First-principles data

Q: What does MACE-MPA-0+D3(BJ) (machine-learned potential) give for GaSBr in Pmn21?
A: The shear modulus (Hill average) is 10.91 GPa, the Young's modulus (Hill average) is 26.99 GPa and the Poisson's ratio (Hill average) is 0.237.

Task: estimate the r²SCAN+rVV10 result for MoV(110) surface in Pm$\bar{3}$m, no. 221 (6.4 Å film).
Answer: density of states within about 0.2 eV of the Fermi level 1.188 states/eV per atom

Task: estimate the PET-MAD-S 1.6 (machine-learned potential) result for a H$_\text{i}^{0}$ center in ε-dititanium nitride (24-atom cell, Ti-rich).
Answer: defect formation energy -0.30 eV

Q: What does HSE give for ordered Rb$_{2}$Cd$_{0.5}$Zn$_{0.5}$Sn in C2/m, no. 12?
A: The energy of formation is -0.19 eV/atom.

Task: estimate the HSE06+D3(BJ) result for a sheet of CuS2C2O6F6 in P-1 (2 layers).
Answer: electron affinity 4.65 eV

Q: What does GGA-PBEsol give for PtLaGe$_{3}$ in I4mm, no. 107?
A: The density of states within about 0.2 eV of the Fermi level is 0.264 states/eV per atom, the shear modulus (Hill average) is 42.04 GPa, the Young's modulus (Hill average) is 111.5 GPa, the elastic constant C11 is 158.8 GPa, the elastic constant C12 is 87.37 GPa and the elastic constant C13 is 79.38 GPa.

Q: What does r²SCAN give for a V$_\text{Y}^{0}$ center (17-fold site) in Al$_{2}$Zn$_{9}$Y$_{3}$ in C2/m, no. 12 (28-atom cell)?
A: The mean outward shift of the defect site's first shell of neighbours is -0.025 Å and the largest shift of a host atom is 0.095 Å.

Task: estimate the r²SCAN result for a neutral B interstitial in ScHfN2 in P63/mmc (32-atom cell, from the pure elements).
Answer: defect formation energy 3.79 eV

Q: What does GGA-PBEsol give for Rh$_{4}$Sc(110) surface in I4/m, no. 87 (8.6 Å film)?
A: The surface energy is 2.90 J/m2.

Q: What does r²SCAN give for the (110) surface of Zr5Rh4Cu in P4/mmm (9.3 Å film)?
A: The density of states within about 0.2 eV of the Fermi level is 0.758 states/eV per atom.

Task: estimate the GGA-PBEsol result for a Li$_\text{Nb}$ center in niobium monosulfide in P$\bar{3}$m1, no. 164 (1 in 18).
Answer: substitution energy -0.73 eV

Q: What does MACE-MPA-0 (machine-learned potential) give for ordered Sr$_{1.5}$Ca$_{0.5}$Zn in P4mm, no. 99?
A: The lowest optical phonon at the zone centre (negative if imaginary) is 39.46 cm⁻¹.

Task: estimate the r²SCAN result for ordered LaPd$_{2}$Ge$_{1.5}$Si$_{0.5}$ in P$\bar{4}$m2, no. 115.
Answer: density of states within about 0.4 eV of the Fermi level 0.492 states/eV per atom

Task: estimate the DD-RSH-CAM result for a Ti$_\text{Zr}$ center (next to 1 S and 5 Se) in ordered Hf$_{0.5}$Zr$_{0.5}$S$_{0.75}$Se$_{1.25}$ in Pm, no. 6 (1 in 4).
Answer: calculated widest gap near the Fermi level 1.113 eV and calculated gap between filled and empty levels 1.113 eV

Task: estimate the OFR2 result for RbMgAuTe2 in Cmme.
Answer: calculated band gap 2.24 eV

Task: estimate the PET-OMat-S (machine-learned potential) result for a Nb$_\text{Co}$ center in Co$_{3}$Si in P6$_{3}$/mmc, no. 194 (1 in 18).
Answer: substitution energy 0.17 eV